- α-quartz SiO2(0001) with 9.7 geminal silanols per nm², etch step (*O)2SiF2 + HF(g) + NH3(g) → (*O)SiF3 + *OH + NH3(g) (HF breaking the Si-O back bond, with NH3 as the proton's relay), 1.44 nm² cell: r²SCAN+rVV10 length of the new Si-F bond in the product 1.58 Å, length of the new O-H bond in the product 0.97 Å